At the BEEF-vdW level, CaS4Sb2 in R-3m shows a formation energy of -0.8 eV per atom.

At the vdW-DF3-opt2 level, CsF6TlZr in P312 shows a formation energy of -3.3 eV per atom.